First-principles data

With transition-state theory with Eckart tunneling on ωB97M-V//ωB97X-D3(BJ), we obtain for gas-phase ligand exchange between Co(TMEDA)Cl₂ and SiH₂Cl₂ to give CoH(TMEDA)Cl and SiHCl₃ (tmeda: tetramethylethylenediamine) (remark: not checked against measurements) a log10 of the reaction probability per collision (100 °C, high-pressure limit) of -16.5, a log10 of the reaction probability per collision (200 °C, high-pressure limit) of -14.5, a log10 of the reaction probability per collision (300 °C, high-pressure limit) of -13.2 and a log10 of the reaction probability per collision (400 °C, high-pressure limit) of -12.2. With transition-state theory with Eckart tunneling on ωB97M-V//ωB97X-D3(BJ), we obtain for the vapor-phase conversion of RhH(CO)₃ into RhH(C₂H₅)I(CO)₃ via CH₃CH₂I oxidative addition (remark: this method missed its lab check on rates; may be far slower at low pressure; backside and radical paths weren't searched) a log10 of the reaction probability per collision (100 °C, high-pressure limit) of -22.4, a log10 of the reaction probability per collision (200 °C, high-pressure limit) of -18.9, a log10 of the reaction probability per collision (300 °C, high-pressure limit) of -16.6 and a log10 of the reaction probability per collision (400 °C, high-pressure limit) of -15.0. Calculations on the gas-phase reaction between Ti(CH₃)Cl₃ and atomic O yielding Ti(CH₂)Cl₃ and OH by abstraction with transition-state theory with Eckart tunneling on ωB97M-V//ωB97X-D3(BJ) (remark: not checked against measurements; a lower saddle may exist) yield a log10 of the reaction probability per collision (100 °C, high-pressure limit) of -5.5, a log10 of the reaction probability per collision (200 °C, high-pressure limit) of -5.0, a log10 of the reaction probability per collision (300 °C, high-pressure limit) of -4.7 and a log10 of the reaction probability per collision (400 °C, high-pressure limit) of -4.4. Calculations on the gas-phase oxidative addition Ir(hfac)(CO)₂ + CH₃OH -> IrH(CH₃O)(hfac)(CO)₂ (hfac = hexafluoroacetylacetonate) (hfac: hexafluoroacetylacetonate) with transition-state theory with Eckart tunneling on ωB97M-V//ωB97X-D3(BJ) (remark: this method missed its lab check on rates; may be far slower at low pressure) yield a log10 of the reaction probability per collision (100 °C, high-pressure limit) of -26.2, a log10 of the reaction probability per collision (200 °C, high-pressure limit) of -21.9, a log10 of the reaction probability per collision (300 °C, high-pressure limit) of -19.0 and a log10 of the reaction probability per collision (400 °C, high-pressure limit) of -16.9. Calculations on the gas-phase ligand transfer SiH₂Br₂ + SiH₄ → SiH₃Br + SiH₃Br with transition-state theory with Eckart tunneling on ωB97M-V//ωB97X-D3(BJ) (remark: not checked against measurements) yield a log10 of the reaction probability per collision (100 °C, high-pressure limit) of -27.7, a log10 of the reaction probability per collision (200 °C, high-pressure limit) of -22.6, a log10 of the reaction probability per collision (300 °C, high-pressure limit) of -19.2 and a log10 of the reaction probability per collision (400 °C, high-pressure limit) of -16.8. Calculations on the gas-phase formation of W(PH₂)F₅ and HF from WF₆ and PH₃ by protonolysis with transition-state theory with Eckart tunneling on ωB97M-V//ωB97X-D3(BJ) (remark: this method missed its lab check on rates) yield a log10 of the reaction probability per collision (100 °C, high-pressure limit) of -27.9, a log10 of the reaction probability per collision (200 °C, high-pressure limit) of -22.8, a log10 of the reaction probability per collision (300 °C, high-pressure limit) of -19.5 and a log10 of the reaction probability per collision (400 °C, high-pressure limit) of -17.1. Calculations on the gas-phase abstraction W(CH3)6 + OH → W(CH2)(CH3)5 + H2O with transition-state theory with Eckart tunneling on ωB97M-V//ωB97X-D3(BJ) (remark: not checked against measurements; overstated, as the saddle lies below the reactants) yield a log10 of the reaction probability per collision (100 °C, high-pressure limit) of -2.8, a log10 of the reaction probability per collision (200 °C, high-pressure limit) of -3.0, a log10 of the reaction probability per collision (300 °C, high-pressure limit) of -3.0 and a log10 of the reaction probability per collision (400 °C, high-pressure limit) of -3.1. With transition-state theory with Eckart tunneling on ωB97M-V//ωB97X-D3(BJ), we obtain for the gas-phase protolysis MoO2(CH3O)Br + CH3OH → MoO2(CH3O)2 + HBr (remark: this method missed its lab check on rates) a log10 of the reaction probability per collision (100 °C, high-pressure limit) of -9.4, a log10 of the reaction probability per collision (200 °C, high-pressure limit) of -8.6, a log10 of the reaction probability per collision (300 °C, high-pressure limit) of -8.1 and a log10 of the reaction probability per collision (400 °C, high-pressure limit) of -7.7. Calculations on the gas-phase abstraction Rh(EtCp)(cod) + H → Rh(cyclo[C(CH2CH2)CHCHCHCH])(cod) + H2 (cod: 1,5-cyclooctadiene) with transition-state theory with Eckart tunneling on ωB97M-V//ωB97X-D3(BJ) (remark: not checked against measurements) yield a log10 of the reaction probability per collision (100 °C, high-pressure limit) of -7.3, a log10 of the reaction probability per collision (200 °C, high-pressure limit) of -6.4, a log10 of the reaction probability per collision (300 °C, high-pressure limit) of -5.7 and a log10 of the reaction probability per collision (400 °C, high-pressure limit) of -5.2. Calculations on the gas-phase formation of WBrCl₅ and HCl from WCl₆ and HBr by protonolysis with transition-state theory with Eckart tunneling on ωB97M-V//ωB97X-D3(BJ) (remark: this method missed its lab check on rates) yield a log10 of the reaction probability per collision (100 °C, high-pressure limit) of -19.0, a log10 of the reaction probability per collision (200 °C, high-pressure limit) of -15.6, a log10 of the reaction probability per collision (300 °C, high-pressure limit) of -13.3 and a log10 of the reaction probability per collision (400 °C, high-pressure limit) of -11.7. With transition-state theory with Eckart tunneling on ωB97M-V//ωB97X-D3(BJ), we obtain for the gas-phase formation of Mo(CH₂CHCH₂)₃I and CH₃CHCH₂ from Mo(CH₂CHCH₂)₄ and HI by protonolysis (remark: this method missed its lab check on rates) a log10 of the reaction probability per collision (100 °C, high-pressure limit) of -12.4, a log10 of the reaction probability per collision (200 °C, high-pressure limit) of -10.6, a log10 of the reaction probability per collision (300 °C, high-pressure limit) of -9.3 and a log10 of the reaction probability per collision (400 °C, high-pressure limit) of -8.5. Calculations on the vapor-phase conversion of Co(CH₂CHCH₂)(CO)₂ into CoH(CH₂CHCH₂)(CH₃O)(CO)₂ via CH₃OH oxidative addition with transition-state theory with Eckart tunneling on ωB97M-V//ωB97X-D3(BJ) (remark: this method missed its lab check on rates; may be far slower at low pressure) yield a log10 of the reaction probability per collision (100 °C, high-pressure limit) of -23.9, a log10 of the reaction probability per collision (200 °C, high-pressure limit) of -20.1, a log10 of the reaction probability per collision (300 °C, high-pressure limit) of -17.6 and a log10 of the reaction probability per collision (400 °C, high-pressure limit) of -15.7.